{"compound": "Ag₄Al₂La", "system": "(100) film, about 10 Å thick (on the ordered crystal's own axes), with Au for the outermost Ag", "method": "MS-B86bl", "vacuum work function [eV]": 4.07}
{"compound": "(112̄0)-oriented hexagonal CHf₂Si surface", "space_group": "P6₃/mmc, No. 194", "system": "6.5 Å film", "method": "HISS", "vacuum work function [eV]": 3.30}
{"compound": "(100)-oriented orthorhombic InSY₃ surface", "space_group": "Cmcm, No. 63", "system": "3.9 Å film", "method": "DFT-PBEsol", "vacuum work function [eV]": 2.82}
{"compound": "RuGeSi", "space_group": "P4/nmm", "system": "(100) surface, 10.2 Å film", "method": "MS2", "vacuum work function [eV]": 4.84}
{"compound": "(110)-oriented tetragonal Ga₂LaY surface", "space_group": "P4/mmm, No. 123", "system": "15.3 Å film", "method": "DFT (r2SCAN)", "vacuum work function [eV]": 3.21}
{"compound": "Sc6PAs5", "space_group": "C2/m", "system": "(010) surface, 11.4 Å film", "method": "DFT-PBEsol", "vacuum work function [eV]": 4.31}
{"compound": "Ru2ZnO6", "space_group": "P42/mnm", "system": "(100) surface, 9.1 Å film", "method": "DFT-PBEsol", "vacuum work function [eV]": 6.30}
{"compound": "(100)-oriented monoclinic NbTa₆ surface", "space_group": "C2/m, No. 12", "system": "5.1 Å film", "method": "DFT (r2SCAN)", "vacuum work function [eV]": 4.11}
{"compound": "Ti6Ni2N", "space_group": "C2/m", "system": "(100) surface, 15.1 Å film", "method": "hybrid DFT (HSE06)", "vacuum work function [eV]": 4.71}
{"compound": "Y6In2N", "space_group": "Fm-3m", "system": "(111) surface, 5.5 Å film", "method": "r²SCAN+D3(BJ)-ATM", "vacuum work function [eV]": 3.71}
{"compound": "(100)-oriented tetragonal AsPdRh surface", "space_group": "P4/nmm, No. 129", "system": "5.8 Å film", "method": "DFT-PBEsol", "vacuum work function [eV]": 4.78}
{"compound": "TaPtSe3Te", "space_group": "Cm", "system": "sheet, 1 layer", "method": "MS0", "remark": "doubtful", "vacuum work function [eV]": 4.28}
{"compound": "(001)-oriented monoclinic NOSc₂ surface", "space_group": "C2/c, No. 15", "system": "6.7 Å film", "method": "HISS", "vacuum work function [eV]": 1.86}
{"compound": "(0001)-oriented rhombohedral Bi₈Pd₃Pt surface", "space_group": "R3̄, No. 148", "system": "11.7 Å film", "method": "optB88-vdW", "vacuum work function [eV]": 4.00}
{"compound": "(001)-oriented tetragonal GeTe₄Y₅ surface", "space_group": "I4/m, No. 87", "system": "6.0 Å film", "method": "DFT (LDA)", "vacuum work function [eV]": 3.70}
{"compound": "(010)-oriented orthorhombic Co₃Mn₂Si surface", "space_group": "Cmmm, No. 65", "system": "17.9 Å film", "method": "hybrid DFT (HSE06)", "vacuum work function [eV]": 4.55}